Calculated properties

When a (11-1) slab of AsS2 (P21, #4) (outermost layer S, subsurface AsS and 2 S, from the bulk band edges) is calculated with r2SCAN+rVV10, the electron affinity is 4.32 eV.